{"compound": "TlInS", "space_group": "P31m", "method": "vdW-DF3-opt2", "net magnetization [μ_B/atom]": 0.00}
{"compound": "Sc3Ga5O12", "space_group": "Ia-3d", "method": "r2SCAN", "net magnetization [μ_B/atom]": 0.00}
{"compound": "Bi₂BrF₇", "space_group": "No. 44", "method": "r2SCAN+rVV10", "net magnetization [μ_B/atom]": 0.00}
{"compound": "K₂Cu₂TiS₄", "space_group": "No. 132", "method": "r2SCAN", "net magnetization [μ_B/atom]": 0.00}
{"compound": "Bi2MoO6", "space_group": "Aea2", "method": "r2SCAN", "net magnetization [μ_B/atom]": 0.00}
{"compound": "LaAu₅In", "space_group": "No. 119", "method": "r2SCAN", "net magnetization [μ_B/atom]": 0.00}
{"compound": "BaPt₂Ge₂", "space_group": "No. 139", "method": "r2SCAN", "net magnetization [μ_B/atom]": 0.00}
{"compound": "SnI4", "space_group": "P-43m", "method": "r2SCAN+rVV10", "net magnetization [μ_B/atom]": 0.00}